compound, case, theory, remark, result
a-InZnO (In:Zn = 1:5), "Zn atom (neighbours O at 1.81, 1.90 and 1.94 Å; nearest metal Zn at 2.70 Å; 2.26 Å from the defect) at interstitial H (charge +1; as a hydroxyl; nearest metals Zn at 2.3 Å, Zn at 2.4 Å, Zn at 2.6 Å, Zn at 2.7 Å and Zn at 2.8 Å)", LAK on r2SCAN geometries, such values missed their lab check; a learned potential made the glass; includes a lasting rearrangement of the glass, ⁶⁷Zn NQCC (C_Q) 57.0 MHz; EFG asymmetry parameter η 0.52
amorphous oxide with a metal composition of In:Ga:Zn = 1:4:1, "Zn atom (neighbours O at 1.92, 1.94 and 1.98 Å; H at 1.79 Å; nearest metal Ga at 2.89 Å; 1.79 Å from the defect) at an O vacancy holding one H (charge -1; as H on metal; the missing O was bonded to 1 In, 1 Ga and 1 Zn; nearest metals Ga at 1.5 Å, In at 1.8 Å, Zn at 2.3 Å, In at 3.4 Å and Ga at 3.6 Å)", LAK on r2SCAN geometries, "such values missed their lab check; a learned potential made the glass; metals trap two of the electrons, and in HSE06 such forms are almost never as stable as charge +1", ⁶⁷Zn NQCC (C_Q) 33.8 MHz; EFG asymmetry parameter η 0.26
amorphous Ga-Zn oxide (Ga:Zn = 1:2), "Zn atom (bonded to 4 O; 3.68 Å from the defect) at an O vacancy holding one H (charge -1; as H on metal; the missing O was bonded to 3 Ga; nearest metals Ga at 1.5 Å, Ga at 1.9 Å, Ga at 2.0 Å, Zn at 2.5 Å and Zn at 3.4 Å)", HSE06 on r2SCAN geometries, "such values missed their lab check; a learned potential made the glass; it may ionize in a larger cell; metals trap two of the electrons, and in HSE06 such forms are almost never as stable as charge +1", ⁶⁷Zn NQCC (C_Q) -31.1 MHz
a-GaZnO (Ga:Zn = 1:5), "Zn atom (bonded to 4 O; 3.88 Å from the defect) (the lower in coupling of 2 such) at an O vacancy (charge 0; the missing O was bonded to 4 Zn; nearest metals Zn at 1.5 Å, Zn at 1.5 Å, Zn at 1.9 Å, Zn at 2.4 Å and Zn at 3.4 Å)", LAK on r2SCAN geometries, such values missed their lab check; a learned potential made the glass, ⁶⁷Zn NQCC (C_Q) -13.3 MHz
amorphous oxide with a metal composition of In:Ga:Zn = 2:1:3, "Zn atom (bonded to 4 O; 2.78 Å from the defect) at an O vacancy holding one H (charge +1; as H on metal; the missing O was bonded to 3 In and 1 Zn; nearest metals In at 2.0 Å, Zn at 2.3 Å, In at 2.4 Å, In at 2.5 Å and Zn at 2.8 Å)", DFT-r2SCAN, such values missed their lab check; a learned potential made the glass, ⁶⁷Zn NQCC (C_Q) 21.0 MHz; EFG asymmetry parameter η 0.47
amorphous oxide with a metal composition of In:Ga:Zn = 1:1:2, "Zn atom (neighbours O at 1.85, 1.97 and 2.10 Å; H at 1.67 Å; nearest metal In at 3.03 Å; 1.67 Å from the defect) at an O vacancy holding one H (charge +1; as H on metal; the missing O was bonded to 2 In and 2 Zn; nearest metals Zn at 1.7 Å, In at 2.2 Å, In at 2.5 Å, Zn at 2.7 Å and Ga at 3.2 Å)", LAK on r2SCAN geometries, such values missed their lab check; a learned potential made the glass, ⁶⁷Zn NQCC (C_Q) -25.1 MHz; EFG asymmetry parameter η 0.89
amorphous Ga-Zn oxide (Ga:Zn = 1:1), "Zn atom (with a share of the trapped electrons; neighbours O at 1.92, 2.22 and 2.30 Å; nearest metal Zn at 2.39 Å; 1.66 Å from the defect) at an O vacancy holding one H (charge -1; as H on metal; the missing O was bonded to 1 Ga and 3 Zn; nearest metals Zn at 1.7 Å, Ga at 1.7 Å, Zn at 1.8 Å, Zn at 2.1 Å and Zn at 3.7 Å)", LAK on r2SCAN geometries, such values missed their lab check; a learned potential made the glass; it may ionize in a larger cell; metals trap two of the electrons, ⁶⁷Zn NQCC (C_Q) -34.8 MHz; EFG asymmetry parameter η 0.29
a-InZnO (In:Zn = 1:3), "Zn atom (bonded to 4 O; 3.66 Å from the defect) at interstitial H (charge -1; as H on metal; nearest metals Zn at 1.6 Å, Zn at 1.7 Å, Zn at 2.8 Å, Zn at 3.1 Å and Zn at 3.2 Å)", DFT-r2SCAN, such values missed their lab check; a learned potential made the glass; usually not the lowest form at this charge; includes a lasting rearrangement of the glass, ⁶⁷Zn NQCC (C_Q) 19.1 MHz; EFG asymmetry parameter η 0.87
a-InZnO (In:Zn = 1:2), "Zn atom (bonded to 4 O at 1.96 to 2.01 Å) (the lower in coupling of 2 such), defect-free, quenched sample 6", LAK on r2SCAN geometries, such values missed their lab check; a learned potential made the glass, ⁶⁷Zn NQCC (C_Q) -10.5 MHz
a-GaZnO (Ga:Zn = 2:1), "Zn atom (bonded to 4 O; 3.97 Å from the defect) at an O vacancy holding one H (charge +1; as H on metal; the missing O was bonded to 2 Ga and 1 Zn; nearest metals Ga at 1.7 Å, Zn at 2.0 Å, Ga at 2.5 Å, Zn at 2.9 Å and Ga at 3.1 Å)", DFT-r2SCAN, "such values missed their lab check; a learned potential made the glass; includes a lasting rearrangement of the glass; the sign means little, as η is near 1", ⁶⁷Zn NQCC (C_Q) -20.3 MHz; EFG asymmetry parameter η 0.90
amorphous oxide with a metal composition of In:Ga:Zn = 1:3:6, "Zn atom (bonded to 4 O; 2.34 Å from the defect) at interstitial H (charge +1; as a hydroxyl; nearest metals Ga at 2.2 Å, Zn at 2.3 Å, Zn at 2.3 Å, Zn at 2.7 Å and Zn at 2.8 Å)", DFT-r2SCAN, such values missed their lab check; a learned potential made the glass; includes a lasting rearrangement of the glass, ⁶⁷Zn NQCC (C_Q) -15.5 MHz; EFG asymmetry parameter η 0.53
amorphous oxide with a metal composition of In:Ga:Zn = 1:2:1, "Zn atom (bonded to 4 O at 1.84 to 2.14 Å), defect-free, quenched sample 6", r2SCAN with semicore states, such values missed their lab check; a learned potential made the glass, ⁶⁷Zn NQCC (C_Q) -33.3 MHz
amorphous InGaZnO4 of low density (4.75 g/cm³), "Zn atom (bonded to 4 O; 3.77 Å from the defect) at an O vacancy holding one H (charge -1; as H on metal; the missing O was bonded to 3 In; nearest metals In at 1.7 Å, In at 1.7 Å, In at 2.2 Å, Zn at 3.1 Å and Zn at 3.3 Å)", HSE06 on r2SCAN geometries, "such values missed their lab check; a learned potential made the glass; it may ionize in a larger cell; metals trap two of the electrons, and in HSE06 such forms are almost never as stable as charge +1", ⁶⁷Zn NQCC (C_Q) 32.2 MHz
amorphous In-Ga-Zn oxide (In:Ga:Zn = 1:3:2), "Zn atom (bonded to 4 O; 3.92 Å from the defect) (the lower in coupling of 2 such) at an O vacancy holding one H (charge +1; as H on metal; the missing O was bonded to 1 Ga and 3 Zn; nearest metals Zn at 1.9 Å, Zn at 1.9 Å, Ga at 2.4 Å, Zn at 3.0 Å and Ga at 3.4 Å)", HSE06 on r2SCAN geometries, "such values missed their lab check; a learned potential made the glass; the sign means little, as η is near 1", ⁶⁷Zn NQCC (C_Q) -20.5 MHz
amorphous In-Zn oxide (In:Zn = 2:1), "Zn atom (neighbours O at 1.96, 1.96 and 2.00 Å; H at 1.71 Å; nearest metal Zn at 3.05 Å; 1.71 Å from the defect) at an O vacancy holding two H (charge 0; as two H on metals; the missing O was bonded to 2 In and 2 Zn; nearest metals Zn at 2.1 Å, In at 2.3 Å, In at 2.5 Å, In at 3.0 Å and Zn at 3.3 Å)", LAK on r2SCAN geometries, such values missed their lab check; a learned potential made the glass; includes a lasting rearrangement of the glass, ⁶⁷Zn NQCC (C_Q) -16.5 MHz; EFG asymmetry parameter η 0.74
amorphous oxide with a metal composition of In:Ga:Zn = 3:1:1, "Zn atom (bonded to 4 O; 2.96 Å from the defect) at interstitial H (charge -1; as H on metal; nearest metals Ga at 1.8 Å, In at 1.9 Å, Zn at 3.0 Å, In at 3.4 Å and In at 3.4 Å)", DFT-r2SCAN, such values missed their lab check; a learned potential made the glass; usually not the lowest form at this charge, ⁶⁷Zn NQCC (C_Q) 18.4 MHz; EFG asymmetry parameter η 0.39
a-InZnO (In:Zn = 5:1), "Zn atom (bonded to 4 O at 1.91 to 2.04 Å), defect-free, quenched sample 4", r2SCAN with semicore states, such values missed their lab check; a learned potential made the glass, ⁶⁷Zn NQCC (C_Q) 29.0 MHz
amorphous oxide with a metal composition of In:Ga:Zn = 5:1:3, "Zn atom (bonded to 4 O; 3.58 Å from the defect) at an O vacancy holding one H (charge -1; as H on metal; the missing O was bonded to 2 In, 1 Ga and 1 Zn; nearest metals Ga at 1.8 Å, In at 2.1 Å, In at 2.2 Å, Zn at 2.2 Å and In at 3.5 Å)", LAK on r2SCAN geometries, "such values missed their lab check; a learned potential made the glass; it may ionize in a larger cell; metals trap two of the electrons, and in HSE06 such forms are almost never as stable as charge +1; the sign means little, as η is near 1", ⁶⁷Zn NQCC (C_Q) -23.4 MHz
amorphous oxide with a metal composition of In:Ga:Zn = 1:1:4, "Zn atom (bonded to 4 O; 3.79 Å from the defect) at interstitial H (charge +1; as a hydroxyl; nearest metals Zn at 2.3 Å, Ga at 2.4 Å, Zn at 2.5 Å, Ga at 2.6 Å and Zn at 3.1 Å)", HSE06 on r2SCAN geometries, such values missed their lab check; a learned potential made the glass; includes a lasting rearrangement of the glass, ⁶⁷Zn NQCC (C_Q) -20.8 MHz
amorphous oxide with a metal composition of In:Ga:Zn = 4:2:3, "Zn atom (bonded to 4 O; 2.92 Å from the defect) at an O vacancy with one H 3.5 Å away (charge -1; as H on metal; the missing O was bonded to 3 In and 1 Zn; the metals nearest to the vacant site are In at 1.9 Å, In at 2.2 Å, In at 2.2 Å, In at 2.4 Å and Zn at 2.9 Å)", HSE06 on r2SCAN geometries, "such values missed their lab check; a learned potential made the glass; it may ionize in a larger cell; metals trap two of the electrons, and in HSE06 such forms are almost never as stable as charge +1", ⁶⁷Zn NQCC (C_Q) 18.0 MHz